Crystal & Space group & System & Theory & Remark & ω_max(Γ) [cm^-1] \\
\hline
trigonal Ti₃TaIn₂ & P3̄m1 & - & DFT-PBEsol & without LO-TO splitting & 267 \\
LiYTe2 & P-3m1 & - & PET-OMat-S (machine-learned potential) & without LO-TO splitting & 271 \\
rhombohedral CaSc₂B₂O₇ & R32 & at 2 GPa & DFT-PBEsol & without LO-TO splitting & 1244 \\
tetragonal V₂In & I4/mmm & - & HSEsol & without LO-TO splitting & 330 \\
orthorhombic ordered Sn₀.₅Si₀.₅O₂ & Cmmm & at 15 GPa & DFT-PBEsol & without LO-TO splitting & 901 \\
cubic ordered Mg₀.₇₅Hg₀.₂₅S & P4̄3m & - & DFT-PBEsol & without LO-TO splitting & 343 \\
LuZrTi2P2 & I4mm & +1.5% biaxial strain in the (001) plane, other dimensions held & MACE-MPA-0 (machine-learned potential) & without LO-TO splitting & 311 \\
cubic TiPt₂In & Fm3̄m & on the lattice of TiNi2In & DFT (LDA) & without LO-TO splitting & 272 \\
Ti2Si3C5 & I-4m2 & - & DFT-PBEsol & without LO-TO splitting & 845 \\
rhombohedral La₂SrSnO₆ & R3̄ & - & DFT (LDA) & without LO-TO splitting & 626 \\
monoclinic ordered Cd₀.₂₅Hg₀.₂₅Zn₀.₅Se & Cm & +1% uniaxial strain along [100] & DFT-PBEsol & without LO-TO splitting & 210 \\
tetragonal BaScGa & P4/nmm & - & DFT-PBEsol & without LO-TO splitting & 202 \\
trigonal Pb₃Sn₃S₄Se₂ & P3m1 & -1% uniaxial strain along [0001] & N12 & doubtful: the differences between the cells may be largely numerical noise or rounding; without LO-TO splitting & 228 \\
orthorhombic ordered ZnSe₀.₂₅Te₀.₇₅ & Amm2 & - & PET-OMAD-S (machine-learned potential) & without LO-TO splitting & 198 \\
rhombohedral AlSiTe & R3̄m & +1.5% shear strain between [1-100] and [0001] & rev-vdW-DF2 & without LO-TO splitting & 472 \\
tetragonal ordered CoPt₄Zn₀.₅Cd₀.₅ & I4/mmm & at 10 GPa & MACE-MPA-0 (machine-learned potential) & without LO-TO splitting & 232 \\
orthorhombic In₂Te & Cmcm & +2% biaxial strain in the (100) plane, other dimensions held & PET-OMAD-S (machine-learned potential) & without LO-TO splitting & 107 \\
cubic Mn₃Ni & Pm3̄m & - & DFT-PBEsol & doubtful; without LO-TO splitting & 268 \\
trigonal CaCu₂As₂ & P3̄m1 & on the lattice of CaMn2As2 & DFT-PBEsol & without LO-TO splitting & 249 \\
tetragonal ordered HgSn₀.₅Ge₀.₅P₂ & I4̄ & on the lattice of Hg2SnSiP4 & DFT-r2SCAN & without LO-TO splitting & 379 \\
tetragonal LiSr₂AsO & P4/mmm & - & WC & without LO-TO splitting & 347 \\
orthorhombic KNa₂ZnH₅ & Immm & - & r2SCAN+D4 & without LO-TO splitting & 1283 \\
BiGaSeTe2 & R-3m & - & r2SCAN+rVV10 & without LO-TO splitting & 190 \\
rhombohedral RbBiIn₂Cl₆ & R3 & - & SevenNet-l3i5 (machine-learned potential) & without LO-TO splitting & 230 \\